Simulation summary

compound	symmetry	method	remark	result
Mg3STe2	Imm2	r2SCAN meta-GGA	-	hole eff. mass (directional harmonic avg.) 0.707 mₑ
YTeF	Cmcm	HSE06 hybrid DFT	-	hole eff. mass (directional harmonic avg.) 0.427 mₑ; arithmetic mean of the Voigt and Reuss shear moduli 23.20 GPa; Young's modulus E in the Hill approximation 59.71 GPa; highest Gamma-point phonon wavenumber of the calculated cell 424.9 cm^-1; VRH Poisson's ratio 0.287; isotropic aggregate V_P 3.853 km s⁻¹
cesium palladium oxide Cs2PdO2	Cmc21	r2SCAN+D3(BJ)-ATM	-	hole eff. mass (directional harmonic avg.) 2.094 mₑ
scandium indium nitride Sc7InN8	Cmmm	r2SCAN meta-GGA	-	hole eff. mass (directional harmonic avg.) 0.410 mₑ
YHBrI	R3m	DFT-LDA	-	hole eff. mass (directional harmonic avg.) 1.027 mₑ; arithmetic mean of the Voigt and Reuss shear moduli 21.22 GPa; Young's modulus E in the Hill approximation 52.69 GPa; C11 106.8 GPa; C12 24.08 GPa
NaAlS2	I-4m2	revTPSS	-	hole eff. mass (directional harmonic avg.) 0.980 mₑ
Zn2HfO4	Cmmm	OFR2	doubtful	hole eff. mass (directional harmonic avg.) 1.688 mₑ
Mg2SiTe3Se	Cm	HLE16	doubtful	hole eff. mass (directional harmonic avg.) 1.263 mₑ
KLi2BP2	I4/mmm	TASK	-	hole eff. mass (directional harmonic avg.) 0.549 mₑ
ZrTiS4Br3Cl	P1	r2SCAN+D3(BJ)	-	hole eff. mass (directional harmonic avg.) 1.850 mₑ; highest Gamma-point phonon wavenumber of the calculated cell 576.9 cm^-1; ΔH_mix relative to Zr2S4Br3Cl (P1) and Ti2S4Br3Cl (P1) 4.984 meV atom⁻¹
Cs2MgBrClI2	Immm	DFT (PBEsol)	doubtful	hole eff. mass (directional harmonic avg.) 0.989 mₑ
Sr2Ca2Mg2Sb3As	Cm	r2SCAN meta-GGA	-	hole eff. mass (directional harmonic avg.) 0.403 mₑ; highest Gamma-point phonon wavenumber of the calculated cell 269.2 cm^-1